Simulation summary

bare copper(111), MoO2Cl2 adsorbed on a full inhibitor layer of pyridine (bound by pyridine → C5H4N* + ½ H2; 4.7 per nm²), surface cell area 1.48 nm² by optB88-vdW//r²SCAN+rVV10 (remark: not checked against measurements; the adsorbed precursor is ionized, so this holds only at about one per cell) → adsorption energy for molecular (undissociated) adsorption, negative if favourable -1.23 eV
cluster of 5 Co atoms on the clean Ta termination of θ-TaN(0001), adsorption only, no surface reaction by r²SCAN+rVV10 (remark: this method missed its lab check; the slab's magnetism may be an artefact; its magnetic state differs between methods) → energy of the heaped or upright form less the flat-lying form 1.67 eV
HCl on am-Al2O3 with a surface OH concentration of 7.2×10¹⁴ cm⁻², associative (non-dissociative) adsorption at 0.90 nm⁻² by rev-vdW-DF2//r²SCAN+rVV10 (remark: not checked against measurements; one small patch, and a learned potential made the glass; the surface is metastable, as it has a lower form; at best metastable, as a reacted form is lower in r2SCAN+rVV10) → E_ads (negative for stable adsorption) -0.48 eV
antiparallel MoS2/WS2 van der Waals bilayer with stacking sequence AbA/BaB (bottom layer first), stacking written from the bottom layer up, anion sites capitalized, lattice mismatch fully accommodated by strain by rev-vdW-DF2 (remark: not checked against measurements; sensitive to the choice of valence shells) → interlayer spacing d (between the facing atomic planes) 3.053 angstrom
single Ru adatom on Rh(111) covered by one pseudomorphic Co layer by PBEsol (remark: functionals disagree on its spin; the added element's arrangement is assumed) → nearest-neighbour distance to Co at the saddle point for the most facile hop 2.26 angstrom, adatom height at the transition state of the easiest hop, relative to the clean surface's outermost atom 1.48 angstrom, Bader charge at the saddle point for the most favorable hop -0.15 e, unsigned Hirshfeld spin moment of the adatom in the transition state for the easiest hop 1.51 μB
pair of neutral P and Hf atoms in vacuum, lowest state found, impact parameter b = 0, vs. E_cm by scalar-relativistic r²SCAN (remark: not checked against measurements) → minimum approach distance at an energy of 1000 eV 0.567 angstrom, minimum approach distance at an energy of 3000 eV 0.3984 angstrom
aqueous cleavage of the Si-N bond of Si(OPO(OH)2)(OH)2-NHSiH3 (a cluster model of nitride in phosphoric acid) by acid hydrolysis with H3O⁺, explicit solvation by 3 further H2O, 1 mol dm⁻³ etchant, by an associative mechanism by r²SCAN-D4/SMD//B3LYP-D4 (remark: this method missed its lab check; ωB97M-V's Si-N barriers are far below those from measured etch rates) → overall free-energy barrier ΔG‡ (25 °C, largest climb from the reactants or any earlier minimum) 18.9 kJ/mol, log10 of the Eyring rate constant per bond (s⁻¹) at 25 °C and 1 M etchant 9.5
InSb-I, N_i center by r²SCAN+rVV10 with HSE06 band edges (remark: an unsure finite-size correction; a lower state may be missing; spin-orbit coupling matters here, and is left out; this method missed its lab check) → (0/+1) CTL above the VBM 0.15 eV, (0/+1) CTL below the CBM 0.21 eV
Nb3Te4 (P63/m), crystal structure from r2SCAN by r2SCAN (remark: without dispersion, so weakly bound layers or chains may lie too far apart) → mean Fermi velocity v_F 2.64 ×10⁵ m/s
adsorbate-free monoclinic WO3(001) surface, ordered monolayer of the carboxylic acid C11H5F17O2 (R-COOH → RCOO* + H*, R = 1H,1H,2H,2H-perfluorodecyl, H* on a surface anion) by optB88-vdW on rev-vdW-DF2 geometries (remark: this kind of calculation missed its lab check; at one density or more, protons moved, so the layer isn't quite the equation's product) → packing density with the lower energy per molecule (1.84 vs. 3.69) 3.69 molecules/nm²
amorphous In-Ga-Zn-O (In:Ga:Zn = 4:2:3), O atom (bonded to 1 In, 1 Ga and 2 Zn; 2.99 Å from the defect) at an O vacancy (charge 0; the missing O was bonded to 2 In and 1 Ga; nearest metals Ga at 1.4 Å, In at 1.8 Å, In at 2.3 Å, Zn at 2.7 Å and Zn at 3.4 Å) by HSE06 on r²SCAN geometries (remark: such values missed their lab check; a learned potential made the glass; the sign means little, as η is near 1) → nuclear quadrupole coupling constant C_Q of ¹⁷O -4.15 MHz
cyclo[C(CH(CH3)2)CH2CH2C(CH3)CHCH] adsorbed on Ru(10-15) by optB88-vdW//rev-vdW-DF2 (remark: the same calculation in rev-vdW-DF2 missed its lab check) → adsorption energy (negative values indicate binding) -3.19 eV, formation energy referenced to gas-phase CH4 and H2 5.44 eV
amorphous In-Ga-Zn-O (In:Ga:Zn = 3:1:2), O atom (bonded to 2 In, 1 Ga and 1 Zn at 2.02 to 2.24 Å), defect-free, melt-quenched sample 2 by r2SCAN (remark: such values missed their lab check; a learned potential made the glass) → nuclear quadrupole coupling constant C_Q of ¹⁷O 1.93 MHz, electric-field-gradient (EFG) asymmetry η 0.74
otherwise H-covered Si(001)-2×1, reaction F* + H* → HF(g) (recombinative desorption) at the two atoms of one dimer (Ge-F and Ge-H), 2.36 nm² cell by HSE06-D3(BJ)//r²SCAN+rVV10 (remark: r2SCAN+rVV10 missed its lab check on barriers) → activation energy 1.87 eV, reverse barrier from the adsorbed products 0.44 eV, effective energy barrier including the desorption step (largest climb from any state to any later state) 1.87 eV
Ir2Si2Y (P4/nmm), crystal structure from r2SCAN by HSE06 → specific Sharvin conductance, (001) plane 0.217 ×10¹⁵ S/m², specific Sharvin conductance, (100) plane 0.554 ×10¹⁵ S/m², specific Sharvin conductance, (110) plane 0.548 ×10¹⁵ S/m², specific Sharvin conductance, (101) plane 0.525 ×10¹⁵ S/m², specific Sharvin conductance, (111) plane 0.530 ×10¹⁵ S/m²
rutile-type TiO2 with 2 substitutional Al on the Ti sublattice and 1 vacancy on the O sublattice per 16-formula-unit cell, lowest-energy configuration found, (001) film under +2% biaxial strain, space group Cm, ideal rutile axes with a ≤ b, single domain at 0 K and constant strain by PBEsol (remark: the same calculation in r2SCAN+rVV10 missed its lab check; the rutile cell can't hold a distortion that may lower it; a very soft mode makes the permittivity uncertain normal to the film; the cell is polar, so this may be a frozen ferroelectric's response; undoped rutile TiO2 comes out much too soft) → ⟨ε_s⟩ 275, static relative permittivity along the film normal 281, static relative permittivity along the a axis 271, zero-frequency dielectric constant for E ∥ b 271, static relative permittivity along the c axis 281